Simulation summary

* added Ta atom in a-Ni$_{50}$Ta$_{50}$, initially placed in the largest voids and relaxed, averaged over sites: DFT-r2SCAN (remark: not checked against measurements; a learned potential made the glass; some hops don't start from their lowest state) transition-state solution energy for the easiest hop, relative to bulk tantalum 2.41 eV
* added Ge atom in a-Cu$_{50}$Zr$_{50}$, initially placed in the largest voids and relaxed, averaged over sites: PBEsol on r2SCAN geometries (remark: not checked against measurements; a learned potential made the glass; other atoms move most in some hops) transition-state solution energy for the easiest hop, relative to bulk germanium -0.31 eV
* added Bi atom in a-Ru$_{72}$B$_{28}$, initially placed in the largest voids and relaxed, averaged over sites: DFT-r2SCAN (remark: not checked against measurements; a learned potential made the glass; some hops end in hardly any well) transition-state solution energy for the easiest hop, relative to bulk bismuth 4.95 eV
* added Mo atom in a-Ta$_{50}$C$_{25}$N$_{25}$, initially placed in the largest voids and relaxed, averaged over sites: DFT-r2SCAN (remark: this method missed its lab check; a learned potential made the glass; an estimate, as the glass settled further at some sites; the glass settled further at some sites; single hops understate the barrier to diffusion) transition-state solution energy for the easiest hop, relative to bulk molybdenum 2.78 eV
* added La atom in a-TiN, initially placed in the largest voids and relaxed, averaged over sites: PBEsol on r2SCAN geometries (remark: the same calculation in r2SCAN missed its lab check; a learned potential made the glass; an estimate, as the glass settled further at some sites; single hops understate the barrier to diffusion) transition-state solution energy for the easiest hop, relative to bulk lanthanum 2.38 eV
* an extra Si atom in amorphous Ti37Al27C36, relaxed from the largest voids, mean over sites: DFT-r2SCAN (remark: this method missed its lab check; a learned potential made the glass; an estimate, as the glass settled further at some sites; single hops understate the barrier to diffusion) transition-state solution energy for the easiest hop, relative to bulk silicon 1.55 eV